Computed values

HSE06-D3(BJ)//r2SCAN+rVV10 predicts that the reaction O-SiH(NMe2)2* + H2O + H2O → O-SiH(NMe2)(OH)* + HNMe2 + H2O (co-reactant's ligand exchange; following O-H* + SiH(NMe2)3 → O-SiH(NMe2)2* + HNMe2; the grafted Si is bonded to one O of the surface) on silanol-terminated SiO2(101) in the α-cristobalite structure, αOH = 4.9 OH/nm² (single silanols only) (1.63 nm² cell) (remark: r2SCAN+rVV10 missed its lab check on barriers) has an energy barrier measured from the adsorbed state of 1.06 eV, an ETS relative to separated reactants of -0.24 eV, a barrier for the back reaction of the adsorbed products of 0.85 eV and an overall activation energy, largest rise from any state to a later one, with desorption included of 1.20 eV.
scalar-relativistic r2SCAN gives the isolated neutral Sn–Ta diatomic system (lowest electronic state found, head-on collision, by centre-of-mass energy) (remark: not checked against measurements) a minimum internuclear distance at a collision energy of 300 eV of 0.982 angstrom, a minimum internuclear distance at a collision energy of 1000 eV of 0.737 angstrom and a minimum internuclear distance at a collision energy of 3000 eV of 0.543 angstrom.
TASK predicts that an O vacancy near the interface of a SiO2 layer on the polar faces of GaN (4.4 Å into the amorphous SiO2 from interface 1, the Ga face, (0001), of GaN against SiO2, at a site bonded to 2 Si) (remark: one site in one model; a metastable level in HSE06; a nearby site is lower; a lower state of another sort isn't counted; the same calculation in HSE06 missed its lab check) has a trap energy ET − EV for the +1/0 transition, with respect to the GaN valence band of 0.81 eV.
r2SCAN predicts that an In atom (bonded to 6 O; to 5 O without the defect; 3.84 Å from the defect) at an O vacancy (charge 0; the missing O was bonded to 4 In; nearest metals In at 1.7 Å, In at 1.9 Å, In at 2.1 Å, In at 2.6 Å and Zn at 3.2 Å) in amorphous In-Ga-Zn oxide (In:Ga:Zn = 5:1:3) (remark: not checked against measurements; a learned potential made the glass; it may ionize in a larger cell; with the core hole its sign may differ) has an initial-state contribution to the In 1s binding energy shift from the average over In atoms in the defect-free film of 0.01 eV and an initial-state ΔBE(In 1s) vs. the same atom without the defect of 0.13 eV.